First-principles data

O-site N dopant in amorphous InGaZnO (In/Ga/Zn = 3/2/1), at an O site originally bonded to Ga at 1.87 Å, Zn at 2.04 Å, Zn at 2.09 Å, In at 2.10 Å / DD-PBE0 (remark: a learned potential made the glass; not checked against measurements, and a related check on crystals missed; a single hole may be bound too weakly; one site in one model) / transition level below conduction band (0/-1): 1.56 eV / transition level above valence band (0/-1): 1.83 eV
bare (100) face of TiN, surface Ti atom (bonded to 5 N, and to N of the adsorbate; 0.1 Å above the adsorbate-free surface's top heavy atom) beside the adsorbed product of the step HfCp(NMe2)3 → Hf(C5H5)(NMe2)2* + NMe2*, coverage 0.86 per nm² / PBEsol ΔSCF on r2SCAN+rVV10 geometries (remark: its lab check passed, but had no case like this; the program warned about the relaxation's electronic state; its calibration, in a metal, may not carry over; the product may have lower forms) / core-level Ti 2p3/2 binding energy (from the Fermi level, calibrated to one measured line): 455.14 eV